## SnZnSb2 (P-4m2, tetragonal), (001) facet, 9.4 Å film
PBEsol results
remark: doubtful
density of states within about 0.2 eV of the Fermi level: 0.215 states/eV per atom